Calculated properties

Cu6PAs [#123] by PET-OMAD-S (machine-learned potential) → single-crystal elastic constant C44 35.65 GPa
BSb [#187] by LDA → single-crystal elastic constant C44 6.14 GPa
AsSbCl3I3 [#143] by MACE-MPA-0+D3(BJ) (machine-learned potential) → single-crystal elastic constant C44 3.74 GPa, Poisson's ratio νH in the Hill approximation 0.228
Cd2Ge [#225] by r2SCAN → single-crystal elastic constant C44 16.48 GPa, Poisson's ratio νH in the Hill approximation 0.381, longitudinal wave velocity of the polycrystalline aggregate 3.251 km s⁻¹, isotropic aggregate VS 1.427 km s⁻¹, θD^el 168.2 K
ScInN2 [#164] by MACE-MPA-0 (machine-learned potential) → single-crystal elastic constant C44 92.32 GPa
Ti3Al3C5 [#194] by PET-OMAD-S (machine-learned potential) → single-crystal elastic constant C44 165.2 GPa, Poisson's ratio νH in the Hill approximation 0.210, longitudinal wave velocity of the polycrystalline aggregate 9.915 km s⁻¹, isotropic aggregate VS 6.004 km s⁻¹, θD^el 901.1 K
InGaPSb [R3m] by PBE+D3(BJ) → single-crystal elastic constant C44 25.48 GPa
MoSiC2 [#186] by PET-OMat-S (machine-learned potential) → single-crystal elastic constant C44 58.25 GPa
Sn2PtS5Se [P3m1] by PET-OMat-S+D3(BJ) (machine-learned potential) → single-crystal elastic constant C44 11.66 GPa, Poisson's ratio νH in the Hill approximation 0.256
In6AlP3Sb4 [R3m] by PET-OMat-S (machine-learned potential) → single-crystal elastic constant C44 19.03 GPa, Poisson's ratio νH in the Hill approximation 0.286, Vickers hardness (empirical model) 3.327 GPa, longitudinal wave velocity of the polycrystalline aggregate 3.864 km s⁻¹, isotropic aggregate VS 2.114 km s⁻¹, θD^el 223.0 K
Li9Sn4 [#194] by MACE-MPA-0 (machine-learned potential) → single-crystal elastic constant C44 13.62 GPa
In2Ga2SSe3 [P3m1] by MACE-MPA-0+D3(BJ) (machine-learned potential) → single-crystal elastic constant C44 9.54 GPa, Poisson's ratio νH in the Hill approximation 0.265
Zn5STe4 [#160] by Stillinger-Weber (force field) → single-crystal elastic constant C44 23.16 GPa, Poisson's ratio νH in the Hill approximation 0.329, longitudinal wave velocity of the polycrystalline aggregate 4.394 km s⁻¹, isotropic aggregate VS 2.218 km s⁻¹, θD^el 248.3 K
SnSiGe2 [P-4m2] by SevenNet-l3i5 (machine-learned potential) → single-crystal elastic constant C44 26.65 GPa, Poisson's ratio νH in the Hill approximation 0.334, Vickers hardness (empirical model) 3.714 GPa, longitudinal wave velocity of the polycrystalline aggregate 4.525 km s⁻¹, isotropic aggregate VS 2.261 km s⁻¹, θD^el 257.6 K
CSi5 [#156] by PET-OMat-S (machine-learned potential) → single-crystal elastic constant C44 58.62 GPa, Poisson's ratio νH in the Hill approximation 0.244, Vickers hardness (empirical model) 9.218 GPa, longitudinal wave velocity of the polycrystalline aggregate 8.486 km s⁻¹, isotropic aggregate VS 4.939 km s⁻¹, θD^el 636.2 K
TaC [#216] by WC → single-crystal elastic constant C44 87.21 GPa, Poisson's ratio νH in the Hill approximation 0.344, longitudinal wave velocity of the polycrystalline aggregate 5.455 km s⁻¹, isotropic aggregate VS 2.659 km s⁻¹, θD^el 370.8 K; vs measured: TaC (Fm-3m): Poisson's ratio 0.24 (298 K); TaC (NaCl type, Fm-3m): Debye temperature 459 K (298 K, diffraction, X-ray Debye-Waller factors)